Hf2CN [R-3m], (10-14) surface by the study of adsorption in the RPA (on RPBE's orbitals and structures) => ΔE_RPA(top − best non-top site) for CO -0.22 eV